Computed values

SiH<sub>2</sub>Cl + Br⁻ channel of DEA to gaseous SiH<sub>2</sub>ClBr
functional: B2GP-PLYP-D3(BJ)//ωB97X-D3(BJ)
remark: not checked against measurements
thermochemical threshold at 0 K: 0.70 eV

Si<sub>3</sub>N<sub>4</sub> (amorphous, surface NH<sub>2</sub>: 4.3 nm⁻², surface NH: 4.3 nm⁻²), etch step (*N)3Si(OH) + H2O(g) → (*N)2Si(OH)2 + *NH (H2O breaking the Si-N back bond, with a neighbouring group of the surface as the proton's relay), at the Si that starts bonded to O at 1.65, N at 1.74, N at 1.75 and N at 1.77 Å, whose 1.75 Å bond breaks, 1.16 nm² cell
functional: HSE06-D3(BJ)//r2SCAN+rVV10
remark: its edge-sharing tetrahedra may be unusually reactive; one patch of a glass that a learned potential made; one site of one small amorphous model; the surface is metastable, as it has a lower form
calculated electronic band gap of the product-adsorbed thin slab, with surface states included: 4.52 eV

hydroxylated m-ZrO<sub>2</sub>(-111) with 4.5 bridging OH/nm², reaction O-H* + Ru(EtCp)2 → O-Ru(EtCp)* + EtCpH (Ru(EtCp)2 = bis(ethylcyclopentadienyl)ruthenium) at a full inhibitor layer of butanethiol (bound by BuSH + OH* → C4H9S* + H2O; 3.0 per nm²), 1.33 nm² cell, gas at 10 Pa
functional: transition-state theory on optB88-vdW//r2SCAN+rVV10
remark: not checked against measurements; from a constrained structure, not a true saddle; with estimated vibrations
log10 k<sub>fwd</sub> (k<sub>fwd</sub> in s⁻¹, adsorbed reactant) at 250 °C: -21.2

gas-phase ion-pair formation e⁻ + TeMe2 → TeMe⁻ + CH3⁺ + e⁻
functional: r2SCAN-D4//ωB97X-D3(BJ)
remark: not checked against measurements
thermochemical threshold at 0 K: 10.56 eV

Co(acac)3 adsorbed on α-cristobalite SiO2(101) with 4.9 single silanols per nm², coverage 0.61 per nm², intact
functional: r2SCAN+rVV10
min. d(H···O), H-bond with surface O-H as the donor: 1.74 Å
largest change in carbon-oxygen bond length on adsorption: 0.018 Å
largest change in cobalt-oxygen bond length on adsorption: 0.017 Å
maximum adsorption-induced C–C bond length change: -0.011 Å

SiHN(C(CH<sub>3</sub>)(NCH<sub>3</sub>))(CH<sub>3</sub>) on a (10-15)-oriented Ru surface
functional: rev-vdW-DF2
remark: some starts fell apart, so it may be short-lived
N-Si bond length of the adsorbed species: 1.88 Å
Si-H bond length of the adsorbed species: 1.76 Å

low-density a-InGaZnO<sub>4</sub> model with ρ = 5.24 g·cm⁻³, O atom (bonded to 2 In and 1 Ga; 2.73 Å from the defect) at an O vacancy holding two H (charge 0; as two H on metals; the missing O was bonded to 1 In, 1 Ga and 1 Zn; nearest metals Ga at 1.7 Å, Zn at 1.8 Å, In at 2.7 Å, Zn at 2.8 Å and In at 3.5 Å)
functional: r2SCAN
remark: not checked against measurements; a learned potential made the glass; with the core hole its sign may differ
initial-state O 1s core-level shift (CLS) from the mean O binding energy in the defect-free film: 0.04 eV
change in the atom's initial-state O 1s binding energy on introducing the defect: 0.17 eV

a-In–Ga–Zn–O with cation ratio In:Ga:Zn = 2:2:1, Zn atom (bonded to 5 O at 1.96 to 2.23 Å), defect-free, quenched sample 3
functional: HSE06 on r2SCAN geometries
remark: such values missed their lab check; a learned potential made the glass
nuclear quadrupole coupling constant C_Q of ⁶⁷Zn: -14.0 MHz

reaction H<sub>2</sub>O + Ge(OH)<sub>3</sub>(SGeH<sub>3</sub>) → Ge(OH)<sub>4</sub> + SH(GeH<sub>3</sub>) in aqueous solution, undissociated molecules at 1 mol/L in pure water, no explicit solvent
functional: r2SCAN-D4/SMD//B3LYP-D4
remark: checked against only a few measurements
ΔG at 25 °C: 2.4 kJ/mol

substitutional N on the O site in amorphous In-Zn-O (In:Zn = 1:5), at an O site originally bonded to Zn at 2.00 Å, Zn at 2.11 Å, In at 2.15 Å, In at 2.21 Å
functional: r2SCAN
remark: a learned potential made the glass; not checked against measurements, and a related check on crystals missed; the RPA puts such levels lower in energy; one site in one model
trap depth E<sub>c</sub> − E<sub>t</sub> (+1/-1): 0.21 eV

SiCl<sub>3</sub> adsorbed on the Co/Si-terminated CoSi<sub>2</sub>(110) surface
functional: rev-vdW-DF2
d<sub>min</sub>(Si–Co), adsorbate Si to surface Co: 2.22 Å
longest Cl–Si bond in the adsorbed species: 2.15 Å

(2×4) mixed-dimer phase of the bare GaP(001) surface, reaction PH3(g) → PH2* + H* (dissociative adsorption; PH2 goes to the Ga atom and H to the P atom) at the two atoms of one dimer (bare Ga and bare P), 2.36 nm² cell
functional: transition-state theory on r2SCAN+rVV10
remark: this method missed its lab check on barriers
log₁₀ of the rate of crossing the barrier from the gas, per free site, in s⁻¹, at p = 1 Torr and T = 400 °C: 0.8
log₁₀ of the rate of crossing the barrier from the gas, per free site, in s⁻¹, at p = 1 Torr and T = 550 °C: 1.2
log₁₀ of the rate of crossing the barrier from the gas, per free site, in s⁻¹, at p = 1 Torr and T = 700 °C: 1.5
log10 of the surface reaction rate constant in s⁻¹, starting from the adsorbed state, at 400 °C: 6.0
log10 of the surface reaction rate constant in s⁻¹, starting from the adsorbed state, at 550 °C: 7.2
log10 of the surface reaction rate constant in s⁻¹, starting from the adsorbed state, at 700 °C: 8.0